YScS$_3$ (Pnma) | DFT-r2SCAN | bulk modulus 81 GPa
Pd8InB (P-31m) | DFT-r2SCAN | bulk modulus 170 GPa
Li$_2$PdAu (Fm$\bar{3}$m) | DFT-r2SCAN | bulk modulus 77 GPa
Ca$_4$Nb$_2$O$_9$ (P$\bar{3}$c1) | DFT-r2SCAN | bulk modulus 126 GPa
Sc$_4$MgSb$_4$Te (Immm) | r2SCAN+rVV10 | bulk modulus 66 GPa
NaAuIn$_4$ (Cmcm) | DFT-r2SCAN | bulk modulus 47 GPa
V$_2$CSe$_2$ (P$\bar{3}$m1) | DFT-r2SCAN | bulk modulus 49 GPa
Ir$_2$In$_3$ (P$\bar{3}$m1) | r2SCAN+rVV10 | bulk modulus 156 GPa
LiAl$_2$VN$_4$ (I$\bar{4}$2m) | DFT-r2SCAN | bulk modulus 165 GPa
tetragonal mercury beryllium telluride (HgBeTe2) (P-4m2, #115) | DFT-r2SCAN | bulk modulus 49 GPa
SnO$_2$ (Pbca) | r2SCAN+rVV10 | bulk modulus 186 GPa [measured: SnO2 (rutile, P42/mnm): bulk modulus 218 GPa (K' fixed at 7)]
Zr$_6$ON$_6$ (R3m) | DFT-r2SCAN | bulk modulus 241 GPa
Ge (C2/m) | r2SCAN+rVV10 | bulk modulus 68 GPa [measured: Ge (Fd-3m): bulk modulus 77 GPa (298 K)]
Rh$_3$Pb$_3$Bi$_4$ (I4/mcm) | r2SCAN+rVV10 | bulk modulus 85 GPa
Ti$_5$Si$_3$N (P6$_3$/mcm) | DFT-r2SCAN | bulk modulus 172 GPa
Pt$_{12}$CuAu$_5$ (P31m) | DFT-r2SCAN | bulk modulus 226 GPa